Computed values

[PET-OMat-S (machine-learned potential)] rock-salt TaC [Fm-3m], -0.5% biaxial strain in the (110) plane (remark: without LO-TO splitting): highest Γ-point phonon frequency = 534 cm^-1
[r2SCAN] SrHfO3 (strontium hafnate) [Cmcm, orthorhombic], ε_biax = +1.5% in the (001) plane (remark: without LO-TO splitting): highest Γ-point phonon frequency = 740 cm^-1
[PBEsol] RbK3N4F2 [Cm], at 5 GPa (remark: without LO-TO splitting): highest Γ-point phonon frequency = 1921 cm^-1
[PET-OMat-S (machine-learned potential)] Pd-Ni compound Pd5Ni [P4/mmm, tetragonal] (remark: without LO-TO splitting): highest Γ-point phonon frequency = 231 cm^-1
[SevenNet-0 (machine-learned potential)] Hf2CO [P4/nmm, tetragonal] (remark: without LO-TO splitting): highest Γ-point phonon frequency = 658 cm^-1
[PBEsol] SrSnSeO6 [P312] (remark: without LO-TO splitting): highest Γ-point phonon frequency = 659 cm^-1
[r2SCAN] barium magnesium arsenide BaMg2As2 [I4/mmm, tetragonal] (remark: without LO-TO splitting): highest Γ-point phonon frequency = 308 cm^-1
[r2SCAN] V-Pt compound VPt [P2_1/m, monoclinic] (remark: without LO-TO splitting): highest Γ-point phonon frequency = 256 cm^-1
[PBEsol] CaGeAs2 [I-42d, tetragonal] (remark: without LO-TO splitting): highest Γ-point phonon frequency = 284 cm^-1
[HSEsol] PtIn2 [Fm-3m], +4.5% shear strain between [110] and [001] (remark: without LO-TO splitting): highest Γ-point phonon frequency = 151 cm^-1
[r2SCAN] PbCd2STe2 [P3m1, trigonal] (remark: without LO-TO splitting): highest Γ-point phonon frequency = 237 cm^-1
[SevenNet-l3i5 (machine-learned potential)] Ti-Os-In compound TiOsIn2 [F-43m, cubic] (remark: without LO-TO splitting): highest Γ-point phonon frequency = 178 cm^-1